cesium monosilicide (CsSi) (space group Cmcm, #63) | AM05 | density of states within about 0.2 eV of the Fermi level 0.580 states/eV per atom | mean Fermi velocity 3.275 10⁵ m/s
CoNi2 (space group P-3m1, #164) | DFT (r2SCAN) | density of states within about 0.2 eV of the Fermi level 1.003 states/eV per atom | mean Fermi velocity 3.599 10⁵ m/s | spin polarisation near the Fermi level -73.02 % | largest spin moment on one atom 1.890 μB
Ba2N (space group R-3m), (10-11) surface, 16.8 Å film | DFT (PBEsol) | density of states within about 0.2 eV of the Fermi level 0.602 states/eV per atom
Ta2NbC3(10-10) slab (space group P-3m1, #164), 13.7 Å film | DFT (PBE) | density of states within about 0.2 eV of the Fermi level 0.309 states/eV per atom
FeNiTe2 (space group P-3m1), (11-20) surface, 7.8 Å film | DFT (r2SCAN) (remark: doubtful) | density of states within about 0.2 eV of the Fermi level 0.800 states/eV per atom
PbSiGe2 (space group Pmn21, #31) | r2SCAN+SOC | density of states within about 0.2 eV of the Fermi level 0.090 states/eV per atom
L12 MnNi3 (space group Pm-3m) | DFT-LDA | density of states within about 0.2 eV of the Fermi level 1.303 states/eV per atom | mean Fermi velocity 2.110 10⁵ m/s | spin polarisation near the Fermi level 22.59 % | largest spin moment on one atom 2.773 μB; vs experiment: ordered moment 3.2 μB (for Mn, ordered alloy)
Ti2ZnSi(110) slab (space group Pmmm, #47), 9.0 Å film | DFT (PBEsol) | density of states within about 0.2 eV of the Fermi level 0.981 states/eV per atom
PtPd5Si3 (space group Amm2), (010) surface, 5.6 Å film | DFT (PBEsol) | density of states within about 0.2 eV of the Fermi level 0.305 states/eV per atom
full-Heusler VMn2Al(110) slab, 6.1 Å film | DFT (r2SCAN) (remark: doubtful) | density of states within about 0.2 eV of the Fermi level 0.536 states/eV per atom | spin polarisation near the Fermi level -17.87 % | largest spin moment on one atom 3.228 μB
B2 NiAl (space group Pm-3m) | WC | density of states within about 0.2 eV of the Fermi level 0.424 states/eV per atom
TiMo(100) slab (space group Cmmm, #65), 11.1 Å film | DFT (PBE) | density of states within about 0.2 eV of the Fermi level 1.377 states/eV per atom